Mo substitution for Al at the (101)[010] symmetric tilt GB in CuAl2 (θ phase), X_Al substitutional at the GB, distance to GB plane 2.4 Å, one X atom per 0.92 nm² by r2SCAN meta-GGA (remark: not checked against measurements; a lower structure of the clean boundary exists) -> segregation energy from a substitutional site in bulk CuAl2 (negative if bound) -0.12 eV